Computed values

When PbB2SiO6 in R-3, rhombohedral (constrained to the PbB2GeO6 lattice) is calculated with DFT (r2SCAN), the mean distance to the nearest neighbour is 1.557 Å and the mean distance from the Si site to its 6 nearest neighbours is 1.811 Å.
When Y2ZnGe3 in P-6m2, hexagonal is calculated with DFT (PBEsol), the formation energy is -0.7 eV per atom.
When Au2ZnSnS3Te in Cm, monoclinic is calculated with DFT (r2SCAN), the volume is 25 Å³ per atom.
When Ge3Ga3Sb3SeS2 in P31m (-1% uniaxial strain along [11-20]) is calculated with rVV10, the energy relative to the unstrained cell is 0.531 meV/atom and the uniaxial stress, positive in tension is -0.629 GPa.